Computed values

crystal & space group & system & functional & remark & ⁸⁹Y isotropic hyperfine coupling constant [MHz] & ⁸⁹Y dipolar hyperfine coupling constant T (A∥ = A$_{iso}$ + 2T) [MHz] \\
\hline
cubic Y$_2$O$_3$ & Ia$\bar{3}$, #206 & calcium-hafnium pair (Ca$_{Y}$–Hf$_{Y}$), charge +1, spin 1/2, on the Y site with 6 O at a mean 2.28 Å and the Y site with 6 O at a mean 2.28 Å, about C1 symmetry, nucleus: Y with 6 O at 2.17 to 2.53 Å, 2.53 Å from the atom with the most spin & r²SCAN on HSE06 geometries & the isotropic part lacks core polarization & 7.88 & -1.87 \\
monoclinic HfO$_2$ & - & fluorine-yttrium pair (F$_{O}$–Y$_{Hf}$), charge +1, spin 1/2, on the O site with 3 Hf at a mean 2.08 Å, about C1 symmetry, nucleus: Y with 6 O at 2.15 to 2.40 Å and 1 F at 2.23 Å, part of the defect, 2.4 Å from the atom with the most spin & r²SCAN on HSE06 geometries & the isotropic part lacks core polarization & 1.32 & -0.91 \\